Simulation summary

an O vacancy near the interface of HfO2 on GaAs(110), 4.2 Å into the amorphous HfO2 from interface 1, the upper (110) face of GaAs against HfO2, at a site bonded to 4 Hf by TASK (remark: one site in one model; the glass itself may hold the carrier; the defect moves or rebonds away from this site; includes a wider rearrangement of the stack; a lower structure may be missing; the same calculation in HSE06 missed its lab check) -> E(+2/0) − E$_{V}$, with E$_{V}$ of GaAs 1.45 eV